First-principles data

r²SCAN gives WAs [I41md, No. 109] an average volume per atom of 16.2 Å3/atom.

r²SCAN gives Au2InBi2 [P63/mmc, No. 194] (at 2 GPa) an average volume per atom of 25.7 Å3/atom.

r²SCAN gives NiMoH6 [R-3m] an average volume per atom of 5.7 Å3/atom.

PET-OMat-S (machine-learned potential) gives Os4Au5 [I4/mmm] an average volume per atom of 16.3 Å3/atom.